Computed values

[DFT-HSE06] AgZn2GaSe4 (space group I-42m): calculated electronic band gap = 1.9 eV
[DFT-HSE06] Sr7Al12ReO24Se2 (space group No. 160): calculated electronic band gap = 2.6 eV
[PBE0] Ca3La2Ag3TiF18 (space group P1): calculated electronic band gap = 4.2 eV
[DFT-r2SCAN] InRh2S4 (space group No. 227): calculated electronic band gap = 0.0 eV
[DFT-HSE06] SrBi2O6 (space group No. 162): calculated electronic band gap = 2.9 eV [experimental value: optical gap = 1.93 eV (diffuse reflectance)]
[DFT-HSE06] NaAlTi3O8 (space group No. 8): calculated electronic band gap = 4.3 eV
[r²SCANh] Sn15SiO32 (space group Fmmm): calculated electronic band gap = 2.8 eV
[r²SCAN+rVV10] AgCuIn2Te2Se2 (space group C2): calculated electronic band gap = 0.2 eV
[r²SCAN+rVV10] lanthanum zirconium oxide (space group No. 227): calculated electronic band gap = 4.5 eV
[DFT-HSE06] In2MoO6 (space group P321): calculated electronic band gap = 3.4 eV
[revTPSS] Mn3Pd7 (space group No. 12): calculated electronic band gap = 0.0 eV
[r²SCANh] TlY17Ir6O36 (space group No. 1), NM calculation: calculated electronic band gap = 2.1 eV
[DFT-r2SCAN] Ag3Al (space group P4/nmm): calculated electronic band gap = 0.0 eV
[DFT-HSE06] K2TeBr2Cl4 (space group No. 87): calculated electronic band gap = 3.0 eV
[r²SCANh] Zn12Ge5SiO24 (space group P1): calculated electronic band gap = 3.8 eV
[DFT-HSE06] Cu2Ta4O11 (space group No. 15): calculated electronic band gap = 2.6 eV